{"compound": "gaseous SiF3(OPh)⁻", "system": "doublet, anion of: trifluoro(phenoxy)silane", "method": "ωB97X-D3(BJ)", "remark": "the ion is at best metastable", "Hirshfeld charge on the Si atom [e]": 0.30, "least positive Hirshfeld charge on one F atom [e]": -0.31, "most positive Hirshfeld charge on one F atom [e]": -0.26, "Hirshfeld charge on the phenoxo ligand [e]": -0.47, "Hirshfeld spin population on the Si atom": 0.65, "lowest Hirshfeld spin population on one F atom": 0.02}
{"compound": "gaseous SiH(OMe)⁻", "system": "doublet, anion of: hydrido(methoxo)silicon", "method": "ωB97X-D3(BJ)", "Hirshfeld charge on the Si atom [e]": -0.45, "Hirshfeld charge on the lone H on the central Si [e]": -0.17, "Hirshfeld charge on the methoxo ligand [e]": -0.38, "Hirshfeld spin population on the Si atom": 0.84, "Hirshfeld spin population on the lone H on the central Si": 0.04, "Hirshfeld spin population on the methoxo ligand": 0.11}